DFT results

[harmonic transition-state theory on RPBE//rev-vdW-DF2] the reaction CH3CH(CH3)NCHCHNC(CH2)CH3* → CH3CH(CH3)NCHCHNC(CH)CH3* + H* on Al/Co-terminated CoAl(110) (remark: the program warned about an electronic state): log10 of the forward rate coefficient in s⁻¹ at 200 °C = 11.2, log10 of the forward rate coefficient in s⁻¹ at 300 °C = 11.6, log10 of the forward rate coefficient in s⁻¹ at 400 °C = 11.9, log10 kb (s⁻¹ per site, unit coverages) at 300 °C = 7.8, log10 of the reactive sticking coefficient at 300 °C = 0.0
[RPBE] Cl substitution for Si at the (110) TB in MnP-type NiSi, A = 0.68 nm² per solute (remark: not checked against measurements): E_seg,min (from a substitutional site in bulk NiSi, negative if bound) = -0.42 eV
[rev-vdW-DF2] SiH3SiH(ads) → SiH3(ads) + SiH(ads) on RhSi(011) with Si termination, MnP structure type, axes b < a < c: d(Si–Si) at the saddle point for the bond being cleaved = 3.67 angstrom, ν‡ (magnitude of the imaginary frequency, fixed slab) = 86 cm-1, Q_ads^TS (Bader, net) = 0.69 e, ΔE_ZPE‡ for the forward reaction = -0.03 eV
[HSE06 on r2SCAN geometries] amorphous InGaZnO4 (cooled at 270 K/ps), O atom (bonded to 1 In, 1 Ga and 1 Zn; to 1 In, 1 Ga and 2 Zn without the defect; 2.71 Å from the defect) at an O vacancy (charge +2; the missing O was bonded to 3 In and 1 Ga; nearest metals In at 2.0 Å, In at 2.2 Å, Ga at 2.8 Å, In at 2.8 Å and In at 3.5 Å) (remark: such values missed their lab check; a learned potential made the glass; the structure isn't a minimum in HSE06; includes a lasting rearrangement of the glass): ¹⁷O C_Q = 3.49 MHz